reduced-density amorphous InGaZnO4 (ρ = 5.53 g cm⁻³), In atom (neighbours O at 2.04, 2.15, 2.22 and 2.35 Å; H at 1.72 Å; nearest metal Ga at 3.29 Å; 1.72 Å from the defect) at interstitial H (charge -1; as H on metal; nearest metals In at 1.7 Å, Zn at 2.7 Å, In at 2.7 Å, Zn at 3.9 Å and Ga at 3.9 Å) | r2SCAN ΔSCF (remark: not checked against measurements; a learned potential made the glass; usually not the lowest form at this charge; includes a lasting rearrangement of the glass; without the cell's charged background, about 0.2 eV higher per unit of positive charge) | In 3d XPS binding energy shift vs. the mean over In atoms in the defect-free film 0.03 eV